full-Heusler Co$_{2}$MnGa ([111] axis strained uniaxially by +3%) was studied in r2SCAN meta-GGA, where its magnetization M equals 1.12 μB per atom. Experimentally, unstrained Co2MnGa (cubic Heusler, Fm-3m) has a saturation moment per atom of 1.01 μB.
Mo₂MnVPt₄ (space group Cmmm, no. 65) was studied in r2SCAN meta-GGA (remark: doubtful), where its magnetization M equals 0.31 μB per atom.
Within HSE03, Gd$_{2}$Mn$_{2}$Si$_{5}$Ge (space group Amm2) is found to have a magnetization M of 1.92 μB per atom.
Fe$_{3}$Ge (iron germanide) (space group Pm$\bar{3}$n) was studied in DFT (PBEsol), where its magnetization M equals 1.68 μB per atom. Measurements on Fe3Ge (ε (hexagonal), P63/mmc) find a saturation moment per atom of 1.65 μB.
Within PBEsol+SOC, PtCo4Pd (space group P2/m) is found to have a magnetization M of 1.24 μB per atom.
VPtSi (vanadium platinum silicide) (space group Pnma) was studied in HSE06 hybrid DFT (remark: not the ground state), where its magnetization M equals 0.41 μB per atom.
O (space group P4$_{2}$/mnm) was studied in PBEsol+D3(BJ) (remark: doubtful: it relaxed to a cell whose proportions differ from the given one's by over 8%), where its magnetization M equals 1.00 μB per atom.
Within r2SCAN+rVV10, InMnGaF$_{6}$ (indium manganese gallium fluoride) (space group P312) ((0001) biaxial strain, ε = +1.5%) is found to have a magnetization M of 0.56 μB per atom.
Within N12, VSn2I6 (space group C2/m) is found to have a magnetization M of 0.33 μB per atom.
MnZn$_{3}$Te$_{4}$ (manganese zinc telluride) (space group P$\bar{4}$2m) ((110) biaxial strain, ε = +1.6%) was studied in WC, where its magnetization M equals 0.00 μB per atom.
Within DFT (PBEsol), intermetallic Co$_{3}$Ag$_{2}$Ru$_{3}$ (space group P3m1) (using the Co$_{3}$Ag$_{2}$Cu$_{3}$ cell parameters) (remark: doubtful) is found to have a magnetization M of 0.20 μB per atom.
Within DFT-LDA, VS$_{2}$ (vanadium sulfide) (space group R3m) ([1$\bar{1}$00] axis strained uniaxially by -3.6%) is found to have a magnetization M of 0.00 μB per atom.